Calculated properties

hexagonal-diamond Ge (11-20) surface, H-terminated 6.0 Å slab / PBEsol / centre-to-centre vertical distance between the film's highest and lowest atoms other than hydrogen 3.922 Å / d_min (non-H atoms only) 2.438 Å
R8 Si (R-3), (10-11) surface, 10.5 Å film, hydrogen-capped / PBE / centre-to-centre vertical distance between the film's highest and lowest atoms other than hydrogen 9.423 Å / d_min (non-H atoms only) 2.326 Å